Calculated properties

Ir(111), with a quarter layer of O in fcc hollows (2×2), surface Ir atom (bonded to 9 Ir, and to Br of the adsorbate; 1.2 Å below the adsorbate-free surface's top heavy atom) beside intact adsorbed HBr, coverage 0.98 per nm²; r²SCAN on r²SCAN+rVV10 geometries (remark: at best metastable, as a reacted form is lower); ground-state QTAIM charge of Ir 0.00 e; Bader atomic charge q(Ir) in the core-hole final state, hole charge counted -0.16 e
one Ir atom on free-standing pristine monolayer 1H-MoS2, at 6% biaxial tension, where it lands; r²SCAN+rVV10; QB(Ir) -0.06 e; Hirshfeld magnetic moment of Ir 0.18 μ_B; spin moment of the whole cell (N↑ − N↓) 1 μ_B; nearest-neighbour Ir–Mo distance 2.22 Å; nearest-neighbour Ir–S distance 2.27 Å
interstitially incorporated Ir in amorphous SiO2, charge q = 0, average of all cells; r2SCAN (remark: a learned potential made the glass); Q_Bader(Ir) at the saddle point of the migration path -0.04 e; transition-state total magnetic moment for migration 1 μ_B; Ir nearest-neighbor distance at the top of the migration barrier 2.10 Å; E_strain of the glass (transition state of migration) 1.94 eV
interstitially incorporated Ir in amorphous Ti38B25N37, largest interstitial voids as initial sites, relaxed, arithmetic mean over sites; r2SCAN (remark: a learned potential made the glass); Ir Bader charge at the local minimum -0.76 e; Ir Bader volume at the local minimum 19.7 Å³; Ir magnetic moment at the energy minimum 0.0 μ_B; first-neighbour distance of the Ir atom at its local energy minimum 2.09 Å
one Ir atom on free-standing monolayer 1T-PtSe2 with two Se vacancies, one in each face and as close as they can be, where it lands; r²SCAN+rVV10; QB(Ir) 0.06 e; Hirshfeld magnetic moment of Ir 0.82 μ_B; spin moment of the whole cell (N↑ − N↓) 1 μ_B; nearest-neighbour Ir–Pt distance 2.48 Å
one Ir atom on defect-free freestanding single-layer 1T-HfS2, at the site where it adsorbs; r²SCAN+rVV10; QB(Ir) -0.12 e; Hirshfeld magnetic moment of Ir 0.56 μ_B; spin moment of the whole cell (N↑ − N↓) 1 μ_B; nearest-neighbour Ir–S distance 2.27 Å; nearest-neighbour Ir–Hf distance 2.79 Å
interstitially incorporated Ir in amorphous MoN, largest interstitial voids as initial sites, relaxed, arithmetic mean over sites; r2SCAN (remark: a learned potential made the glass); Ir Bader charge at the local minimum -0.02 e; Ir Bader volume at the local minimum 17.3 Å³; Ir magnetic moment at the energy minimum 0.0 μ_B; first-neighbour distance of the Ir atom at its local energy minimum 2.05 Å
Rh [Fm-3m], substitutional Ir on the Rh site at the maximum of the generalized stacking fault energy (GSFE) curve for 1/6[11-2] slip on the (111) plane; r2SCAN; Bader charge of Ir at the site nearest the fault plane -0.16 e; nearest-neighbor distance of Ir on the site nearest the fault plane 2.647 Å; Bader charge on Ir in the bulk-like region far from the fault -0.15 e; dNN(Ir) far from the fault 2.684 Å; ΔV_rel at a site remote from the fault plane 0.4 Å³